Crystal; Space group; Functional; Result; measured
Ca2Ru2Al2B; P4/mmm; r2SCAN; "crystallographic density D_x 4.17 g/cm^3; ΔE vs. competing phases 23 meV/atom; E_coh 4.78 eV atom⁻¹; total DOS at the Fermi energy 0.42 per eV per atom"; -
B18C5N17; I-4; r2SCAN; "crystallographic density D_x 3.46 g/cm^3; ΔE vs. competing phases 155 meV/atom; E_coh 6.79 eV atom⁻¹; total DOS at the Fermi energy 0.11 per eV per atom"; -
potassium sodium iridium hydride K2NaIrH6; Fm-3m; r2SCAN; "crystallographic density D_x 3.86 g/cm^3; E_coh 2.86 eV atom⁻¹"; -
lanthanum hafnium niobium nitride La2Hf3Nb2N7; Pm; r2SCAN; "crystallographic density D_x 10.15 g/cm^3; ΔE vs. competing phases 67 meV/atom; E_coh 6.85 eV atom⁻¹; total DOS at the Fermi energy 0.33 per eV per atom"; -
Ga4Zn3CdSb4Te4; Pm; r²SCAN+rVV10; "crystallographic density D_x 5.67 g/cm^3; ΔE vs. competing phases 18 meV/atom; E_coh 2.83 eV atom⁻¹"; -
cadmium zinc sulfide Cd4ZnS5; P3m1; r²SCAN+rVV10; "crystallographic density D_x 4.70 g/cm^3; ΔE vs. competing phases 23 meV/atom; E_coh 3.04 eV atom⁻¹"; -
CsPt2Ge2; Imma; r2SCAN; "crystallographic density D_x 8.48 g/cm^3; ΔE vs. competing phases -46 meV/atom; E_coh 4.48 eV atom⁻¹; total DOS at the Fermi energy 0.23 per eV per atom"; -
GdSb17As6S36; P1; r²SCAN+rVV10; "crystallographic density D_x 4.36 g/cm^3; ΔE vs. competing phases 18 meV/atom; E_coh 3.37 eV atom⁻¹"; -
lead(II) oxide; R-3; SCAN; crystallographic density D_x 7.87 g/cm^3; PbO (phase not stated): density = 9.35 g/cm³
barium calcium telluride BaCaTe2; Fd-3m; r²SCAN+rVV10; "crystallographic density D_x 4.82 g/cm^3; ΔE vs. competing phases 25 meV/atom; E_coh 4.36 eV atom⁻¹"; -
Sc6Cs3O4N4; P21/m; r²SCAN+rVV10; "crystallographic density D_x 3.04 g/cm^3; ΔE vs. competing phases 35 meV/atom; E_coh 5.85 eV atom⁻¹; total DOS at the Fermi energy 0.17 per eV per atom"; -
thallium yttrium zinc sulfide TlYZnS3; Cmcm; r2SCAN; "crystallographic density D_x 5.08 g/cm^3; ΔE vs. competing phases 47 meV/atom; E_coh 4.19 eV atom⁻¹"; -